First-principles data

r2SCAN+U run on CrVO4 (chromium vanadate) in P2_1 finished: occupation n_3d per Cr atom = 4.0, barycentre of the filled part of the Cr 3d band referenced to the valence band edge E_v = -2.74 eV, occupation n_3d per V atom = 2.8, barycentre of the filled part of the V 3d band referenced to the valence band edge E_v = -4.84 eV, occupation n_2p per O atom = 4.8, barycentre of the filled part of the O 2p band referenced to the valence band edge E_v = -3.99 eV
r2SCAN run on LaNiCu11 in C2/m finished: occupation n_5d per La atom = 2.5, lanthanum 5d band centre (filled states only, Fermi level at zero) = -3.10 eV, occupation n_4f per La atom = 0.2, lanthanum 4f band centre (filled states only, Fermi level at zero) = -2.31 eV, occupation n_3d per Ni atom = 9.0, nickel 3d band centre (filled states only, Fermi level at zero) = -1.63 eV
r2SCAN+rVV10 run on TlSbSeS in P-1 finished: occupation n_4p per Se atom = 4.5, barycentre of the filled part of the Se 4p band referenced to the valence band edge E_v = -2.22 eV, occupation n_3p per S atom = 4.5, barycentre of the filled part of the S 3p band referenced to the valence band edge E_v = -2.92 eV
r2SCAN run on Sr2Cu6Ge2P3 in I4/mmm finished: occupation n_3d per Cu atom = 9.7, copper 3d band centre (filled states only, Fermi level at zero) = -3.38 eV, occupation n_4s per Ge atom = 1.6, germanium 4s band centre (filled states only, Fermi level at zero) = -8.95 eV, occupation n_4p per Ge atom = 3.4, germanium 4p band centre (filled states only, Fermi level at zero) = -3.27 eV
r2SCAN+rVV10 run on LiInP2Se6 in C2 finished: occupation n_5s per In atom = 1.0, barycentre of the filled part of the In 5s band referenced to the valence band edge E_v = -5.82 eV, occupation n_5p per In atom = 1.7, occupation n_3p per P atom = 3.0, occupation n_4p per Se atom = 4.4, barycentre of the filled part of the Se 4p band referenced to the valence band edge E_v = -2.36 eV
r2SCAN run on BaCuAl2 in Cmcm finished: occupation n_5p per Ba atom = 6.0, barium 5p band centre (filled states only, Fermi level at zero) = -13.87 eV, occupation n_3d per Cu atom = 9.7, copper 3d band centre (filled states only, Fermi level at zero) = -3.59 eV, occupation n_3p per Al atom = 2.7, aluminum 3p band centre (filled states only, Fermi level at zero) = -2.54 eV
r2SCAN run on La4ZnAl2 in R-3m finished: occupation n_3p per Al atom = 2.2, aluminum 3p band centre (filled states only, Fermi level at zero) = -1.16 eV
r2SCAN run on Y2Ir3PtSi4 in P-4m2 finished: occupation n_3p per Si atom = 2.8, silicon 3p band centre (filled states only, Fermi level at zero) = -4.36 eV
r2SCAN run on MgGa2Al2 in C2/c finished: occupation n_4s per Ga atom = 1.3, gallium 4s band centre (filled states only, Fermi level at zero) = -5.76 eV, occupation n_4p per Ga atom = 2.3, gallium 4p band centre (filled states only, Fermi level at zero) = -3.79 eV, occupation n_3p per Al atom = 2.1, aluminum 3p band centre (filled states only, Fermi level at zero) = -4.37 eV
r2SCAN run on HfTi2TaN4 in P2/m finished: occupation n_5d per Hf atom = 2.4, hafnium 5d band centre (filled states only, Fermi level at zero) = -5.14 eV, occupation n_3d per Ti atom = 2.5, titanium 3d band centre (filled states only, Fermi level at zero) = -3.82 eV, occupation n_5d per Ta atom = 3.3, tantalum 5d band centre (filled states only, Fermi level at zero) = -4.72 eV
r2SCAN run on Y2Rh5Zn2Sb in P4/mbm finished: occupation n_5s per Sb atom = 1.5, antimony 5s band centre (filled states only, Fermi level at zero) = -10.28 eV, occupation n_5p per Sb atom = 3.3, antimony 5p band centre (filled states only, Fermi level at zero) = -4.02 eV
r2SCAN run on OsSbS in P21/c finished: occupation n_3p per S atom = 4.3, barycentre of the filled part of the S 3p band referenced to the valence band edge E_v = -5.01 eV